{"compound": "near-interfacial O_i defect in an a-HfO2/a-SiO2 stack", "system": "2.2 Å into the amorphous SiO2 from interface 2, bonded to 1 O + 1 Si at charge 0, bonded to 1 Hf + 1 Si at charge -2", "method": "HSE06 hybrid DFT", "remark": "one site in one model; the defect moves or rebonds away from this site; this method missed its lab check", "17O isotropic hyperfine interaction at the main spin-bearing atom, charge state -1 [MHz]": -64.4}
{"compound": "amorphous Si3N4 with surface densities of 4.3 NH2 and 4.3 NH per nm²", "system": "reaction Ru(PhEt)(Et-chd) → Ru(PhEt)* + Et-chd (Ru(PhEt)(Et-chd) = (1-ethyl-1,4-cyclohexadiene)(ethylbenzene)ruthenium), in-plane cell area 1.16 nm², pressure of the gas 10 Pa", "method": "transition-state theory on HSE06-D3(BJ)//r2SCAN+rVV10", "remark": "r2SCAN+rVV10 missed its lab check on sticking probabilities; a lower path may exist; an approximate top, which may be no true saddle; crowded by its periodic images; its edge-sharing tetrahedra may be unusually reactive; one patch of a glass that a learned potential made; the slab has a lower form", "Arrhenius activation energy at 250 °C, relative to the adsorbed state [eV]": 1.97, "log10 of the first-order rate constant for reaction of the adsorbed species, in s⁻¹, at 250 °C": -3.9}
{"compound": "gaseous ZrCp(NMe2)", "system": "name: (cyclopentadienyl)(dimethylamido)zirconium", "method": "B2GP-PLYP-D3(BJ)//ωB97X-D3(BJ)", "remark": "the singlet is spin-contaminated, so the true gap is probably about twice this", "ΔE_elec(singlet − triplet) [eV]": 0.12}
{"compound": "low-density a-InGaZnO4 (ρ = 4.75 g/cm³)", "system": "Zn atom (bonded to 4 O and 1 H; to 4 O without the defect; 2.05 Å from the defect) at interstitial H (charge -1; as H on metal; nearest metals Ga at 1.6 Å, Zn at 2.1 Å, Ga at 3.2 Å, Zn at 3.4 Å and In at 3.7 Å)", "method": "r2SCAN meta-GGA", "remark": "such values missed their lab check; a learned potential made the glass; usually not the lowest form at this charge", "⁶⁷Zn quadrupole coupling constant (C_Q) [MHz]": 35.5, "EFG asymmetry parameter η": 0.20}
{"compound": "gas-phase dissociation GeCpCl3 → GeCl3 + Cp", "method": "r2SCAN-D4//ωB97X-D3(BJ)", "remark": "not checked against measurements", "bond dissociation energy (BDE) at 0 K [eV]": 2.31}
{"compound": "single adatom of Mo on Co(0001) with one quarter of its top-layer sites taken by Al", "method": "transition-state theory on r2SCAN+rVV10 with RPBE's prefactor", "remark": "not checked against measurements; the added element's arrangement is assumed", "hopping rate per path in the easiest direction at 25 °C [s⁻¹]": 0.91, "hopping rate per path in the easiest direction at 100 °C [s⁻¹]": 300, "hopping rate per path in the easiest direction at 250 °C [s⁻¹]": 230000, "hopping rate per path in the easiest direction at 400 °C [s⁻¹]": 9e+06}
{"compound": "H-terminated Ge(100)-(2×1) (one H per dimer atom) vs. a-SiO2 (4.1 OH/nm²)", "system": "initial uptake of GeH4 with no inhibitor, under 10 Pa of precursor", "method": "transition-state theory on HSE06-D3(BJ)//r2SCAN+rVV10 (no better than guessing on published processes)", "remark": "r2SCAN+rVV10 missed its lab check on sticking probabilities; first steps on ideal surfaces, not a film's selectivity; one patch of a glass that a learned potential made; the reference surface relaxed to a lower form; the slab has a lower form; this approach missed its lab check on selectivity", "base-10 logarithm of the ratio of uptake rates on H-passivated Ge versus SiO2 at 400 °C": 0.0, "base-10 logarithm of the ratio of uptake rates on H-passivated Ge versus SiO2 at 500 °C": 0.1, "base-10 logarithm of the ratio of uptake rates on H-passivated Ge versus SiO2 at 600 °C": 0.2}
{"compound": "missing oxygen atom near the interface of o-Hf0.5Zr0.5O2(100) on a-SiO2", "system": "0.3 Å into the orthorhombic Hf0.5Zr0.5O2 from interface 2, at a site bonded to 1 Hf + 1 Si + 1 Zr", "method": "HSE06 hybrid DFT", "remark": "one site in one model; a metastable level; the defect moves or rebonds away from this site; this method missed its lab check; includes rebonding", "vertical level above valence band of orthorhombic Hf0.5Zr0.5O2 (charge +1 to 0) [eV]": 5.27, "vertical level above valence band of orthorhombic Hf0.5Zr0.5O2 (charge 0 to +1) [eV]": 0.76, "ΔQ = (Σ m_i ΔR_i²)^½ between charge states +1 and 0 [amu^½ Å]": 12.4}
{"compound": "HCO adsorbed on W(110)", "method": "rev-vdW-DF2", "shortest interfacial C–W bond, adsorbate C to surface W [Å]": 2.13, "shortest interfacial O–W bond, adsorbate O to surface W [Å]": 2.05, "intra-adsorbate C–H bond length [Å]": 1.10, "intra-adsorbate C–O bond length [Å]": 1.47}
{"compound": "a-In–Ga–Zn–O with cation ratio In:Ga:Zn = 4:1:1", "system": "In atom (neighbours O at 2.01, 2.04, 2.12 and 2.14 Å; nearest metal Zn at 2.90 Å; 4.53 Å from the defect) at an O vacancy (charge +1; the missing O was bonded to 1 In, 1 Ga and 2 Zn; nearest metals Ga at 1.8 Å, In at 2.3 Å, Zn at 2.3 Å, Zn at 2.5 Å and Zn at 3.4 Å)", "method": "HSE06 on r2SCAN geometries", "remark": "not checked against measurements; a learned potential made the glass; it may ionize in a larger cell; this method's Ga and In couplings were 30 to 70% too small in two measured radicals; the isotropic part lacks core polarization; this form is never the stable one in HSE06", "isotropic hyperfine interaction with the indium-115 nucleus [MHz]": 100, "A_min(¹¹⁵In) (hyperfine principal value of smallest magnitude) [MHz]": 97.0, "principal ¹¹⁵In hyperfine coupling constant of intermediate magnitude [MHz]": 97.0, "strongest principal hyperfine coupling to the indium-115 nucleus [MHz]": 106}
{"compound": "I2 stacking fault on (0001) in a random wurtzite Ga0.917Sc0.083N alloy", "system": "unsegregated", "method": "r2SCAN meta-GGA", "increase in separation across the fault, along the fault normal [Å]": 0.028}
{"compound": "180° (100) wall between ferroelectric domains of Pca21 orthorhombic ZrO2", "system": "unflipped tetragonal pattern, half-cell-shifted polar layers, under 0% (a) and -1.5% (b) strain orthogonal to the polar axis", "method": "HSE06 on r2SCAN+rVV10 geometries", "remark": "not checked against measurements; the cell's two walls differ", "domain wall formation energy (DWE) [mJ/m²]": 357.6}
{"compound": "HfO2", "space_group": "Pca21", "system": "interstitial H, charge +1, C1 symmetry, local vibrational mode: the highest of 3, mainly a stretch of O-H", "method": "HSE06 at r2SCAN's lattice", "ω_harm [cm⁻¹]": 3640}
{"compound": "gaseous ZrCl3(dmp)⁺", "system": "doublet, cation of: trichloro(3-dimethylaminopropyl)zirconium", "method": "ωB97X-D3(BJ)", "energy of zero-point vibrations [eV]": 4.676}
{"compound": "the reaction MoO(acac)* → Mo(acac)* + O* on Mo(321)", "system": "acac: acetylacetonate", "method": "r2SCAN+rVV10//rev-vdW-DF2", "remark": "this method puts whole depositions too far uphill", "ΔE of reaction with adsorbates at infinite separation [eV]": 0.40}
{"compound": "CuCl(110) facet", "system": "reaction Cu(CNCH3)2* + Cl* → Cu vacancy + CuCl(CNCH3)2(g) at a top Cu atom (originally bonded to 3 Cl), 1.60 nm² surface cell", "method": "ωB97M-V//r2SCAN+rVV10", "remark": "not checked against measurements; the whole slab distorted, so it may not be the real surface", "energy to desorb the etch product [eV]": 2.43}